[MS0] Nb6AgPd3 (Amm2): density of states within about 0.2 eV of the Fermi level = 0.782 states/eV per atom
[N12] PdAuIn3 (P2/m, no. 10): density of states within about 0.2 eV of the Fermi level = 0.294 states/eV per atom